{"compound": "BaMgIn2Ga2", "space_group": "P-3m1, #164", "method": "HSE06", "remark": "doubtful: it includes the strain energy of another functional's geometry", "energy of mixing from BaMgGa4 and BaMgIn4 in the P6/mmm structure [meV/atom]": 21.14}